Computed values

Calculations on N_C in LuB₂C₂ (P4/mbm) (25% N) with SCAN yield a DOS within ~0.4 eV of E_F of 0.166 states/eV per atom. Calculations on ScTi₇As₈ (Cm) with DFT-PBEsol yield a formation energy of -1.03 eV atom⁻¹. Calculations on a slab cut parallel to the (010) plane of Mg₃Ga₂Al (about 7 Å thick ({001} on the underlying tetragonal axes)) with DFT-r2SCAN yield a computed bandgap energy of 0.00 eV. With BLYP, we obtain for the (11-20) surface of MgYNi2Si2 (P-3m1) (4.0 Å film) a DOS within ~0.2 eV of E_F of 0.796 states/eV per atom.